First-principles data

RhAuAg$_4$ (Pmmm) by r²SCAN => volume per atom 16.7 Å³/atom
CaZn$_4$O$_5$ (C2/m) by MACE-MPA-0 (machine-learned potential) => bulk modulus B 143 GPa
Zr$_2$Pt$_2$GaSb (I$\bar{4}$2d) by SCAN0 => calculated bandgap energy 2.25 eV
TiN (P6$_3$/mmc), hexagonal wurtzite as starting point by GGA-PBEsol => electrical resistivity at 300 K 17.4 uOhm cm; vs observed: TiN (Fm-3m): resistivity 21.7 μΩ cm (bulk)